Formula & Symmetry & System & Theory & Remark & Result \\
\hline
gaseous TaH3(CH3S)Cp & - & - & ωB97X-D3(BJ) & - & μ 1.61 D \\
surface reaction Si₃H₈* → SiH₃SiHSiH₃* + H* over IrSi(011), Si-terminated, axes b < a < c, with a preadsorbed Si density of 7.6 per nm² & - & 1.57 nm² cell & r²SCAN+rVV10//rev-vdW-DF2 & the same calculation in rev-vdW-DF2 missed its lab check on clean surfaces' barriers & barrier height from the adsorbed reactant to the transition state 0.10 eV; activation energy of the reverse reaction from the separately adsorbed products 1.50 eV; apparent activation energy relative to the gas-phase reactant -0.50 eV \\
Os & P6₃/mmc & self-supporting film (orientation (0001), thickness 1.08 nm), 5 atomic layers, with 7.7 F atoms/nm² adsorbed in an ordered layer on the top face & r²SCAN & not checked against measurements & surface binding energy per adsorbed F atom with respect to ½ F₂ (negative if favourable, not ZPE-corrected) -3.04 eV \\
non-crystalline In-Ga oxide of metal composition In:Ga = 1:1 & - & In atom (with a share of the trapped electrons; neighbours O at 2.07, 2.17, 2.32 and 2.45 Å; nearest metal Ga at 2.96 Å; 1.64 Å from the defect) at an O vacancy (charge 0; the missing O was bonded to 3 In and 1 Ga; nearest metals In at 1.6 Å, In at 2.0 Å, Ga at 2.4 Å, In at 2.4 Å and In at 3.7 Å) & r²SCAN ΔSCF & not checked against measurements; a learned potential made the glass & In 3d chemical shift in binding energy, referenced to the average of all In sites in the defect-free film -0.27 eV \\
amorphous In-Ga-Zn oxide (In:Ga:Zn = 1:4:1) & - & O atom (bonded to 3 Ga at 1.84 to 1.98 Å), defect-free, quenched sample 3 & LAK on r²SCAN geometries & such values missed their lab check; a learned potential made the glass & electric quadrupole coupling constant C_Q of the O-17 nucleus 4.86 MHz \\
amorphous Ga-Zn oxide (Ga:Zn = 2:1) & - & O atom (neighbours Ga at 1.87 Å (which has 5 O), Ga at 1.92 Å (3 O), Zn at 1.93 Å (4 O); 3.07 Å from the defect) at an O vacancy (charge 0; the missing O was bonded to 3 Ga; nearest metals Ga at 1.6 Å, Ga at 1.7 Å, Ga at 2.4 Å, Ga at 2.8 Å and Zn at 3.1 Å) & LAK with a full core hole on r²SCAN geometries & such values missed their lab check; a learned potential made the glass; includes a lasting rearrangement of the glass & change in oxygen K-edge X-ray absorption onset energy from that of the same atom without the defect -0.43 eV; O K-edge XANES centroid shift (same atom, with defect minus without) 0.08 eV \\
θ-Al2O3 & C2/m & vacancy of O, on the O site with 3 Al neighbours at a mean 1.83 Å, net spin 1 μB at charge +1 and 0 μB at charge 0, in a metastable form at charge 0 & HSE & one charge is never the lowest (negative U); such energies were too low in their lab check & vertical photoluminescence energy for electron capture at charge +1 1.70 eV; vertical absorption energy for exciting an electron from the defect at charge 0 to the conduction band 4.88 eV; vertical luminescence energy for valence-band hole capture, initial defect charge 0 1.70 eV; Franck-Condon photoionization energy for hole release from charge +1 4.88 eV \\
non-crystalline In-Ga oxide of metal composition In:Ga = 1:2 & - & O atom (bonded to 3 Ga; 3.09 Å from the defect) at interstitial H (charge +1; as a hydroxyl; nearest metals Ga at 2.3 Å, Ga at 2.7 Å, In at 2.7 Å, Ga at 2.8 Å and Ga at 2.9 Å) & LAK on r²SCAN geometries & such values missed their lab check; a learned potential made the glass; includes a lasting rearrangement of the glass & electric quadrupole coupling constant C_Q of the O-17 nucleus 5.50 MHz \\
Au & Fm3̄m & cleavage fracture on a (111) plane decorated with Ni_Au substitutional defects, 3.39 Ni per nm² or 1 per 4 primitive cells of the plane, neutral cell, cut between atomic planes 2.38 Å apart & r²SCAN & not checked against measurements & relaxed work of separation W_sep (both surfaces combined) 2.01 J/m^2 \\
InN(0001)-2×2, N adatom structure, H-covered & - & reaction GeH4(g) + H* → GeH3* + H2(g) (exchange with a surface group; the molecule's H atom bonds to the surface group's H atom, and the rest of the molecule stays on the surface) at a surface N adatom, 1.30 nm² cell & transition-state theory on RPBE//r²SCAN+rVV10 & not checked against measurements & log10 of the number of barrier crossings per second per free site from the gas at 1 Torr, 400 °C -10.1; log10 of the number of barrier crossings per second per free site from the gas at 1 Torr, 550 °C -7.7; log10 of the number of barrier crossings per second per free site from the gas at 1 Torr, 700 °C -6.0 \\
planar-constrained hexagonal h-GaN with 8.33% of the cations replaced by Be and 8.33% by Ge & - & stress-free, one quasi-random Ga40Be4Ge4N48 cell & LDA & not checked against measurements & a-axis length 3.229 angstrom; unit-cell dimension along the c axis 4.711 angstrom \\
a-SiO₂ (4.1 OH/nm²) & - & band of the twist of CH2 bonded to C and N (mixed with the wag of CH2 bonded to C and N; one mode per cell) at the reacting site after the step O-H* + (O)2Hf(NEtMe)2* → (O)3Hf(NEtMe)* + HNEtMe (earlier: Hf(NEtMe)4 binds at O-H and loses NEtMe as HNEtMe, then the grafted group loses NEtMe as HNEtMe to another O-H), 1.5 nm² cell & r²SCAN+rVV10 & such values missed their lab check in r2SCAN+rVV10; one small patch, and a learned potential made the glass; the product may have lower forms & harmonic wavenumber 1339 1/cm \\
unmodified HfO₂(001) in the monoclinic phase & - & ordered monolayer of the phosphonic acid C6H6F9O3P (R-PO(OH)2 → RPO3H* + H*, R = 1H,1H,2H,2H-perfluorohexyl, H* on a surface anion), 2.53 molecules per nm², 2 per cell & rev-vdW-DF2 & this kind of calculation missed its lab check; protons moved, so the layer isn't quite the equation's product; includes a rearrangement of the surface & monolayer height, measured from the uncoated surface's highest atom to the molecules' highest atom with H omitted 7.3 angstrom \\
wurtzite OZn & - & Zn vacancy complexed with a Cu atom occupying a Zn lattice site, net spin 2 μB at charge -1 and 1 μB at charge -2, in a metastable form at charge -1 & HSE & such values missed their lab check & emission bandwidth at 0 K for electron capture by a center of charge -1 0.40 eV \\
Si(100)-(2×1), with one H on each dimer atom & - & reaction Si-H* + SiH2(NMe2)2 → Si-SiH2(NMe2)* + HNMe2 (ligand exchange on a hydrogen-ended surface), 1.18 nm² cell & r²SCAN+rVV10 & not checked against measurements; the by-product is still bonded & reaction energy ΔE_r before product desorption, referenced to the separated reactants 0.40 eV \\
wurtzite BeO with 33.3% Zn on the cation sublattice & - & stress-free, one quasi-random Be32Zn16O48 cell, uniform polarization reversal through the layered hexagonal structure & HSE06 on r²SCAN+rVV10 geometries & not checked against measurements & ferroelectric switching barrier 236.5 meV per formula unit \\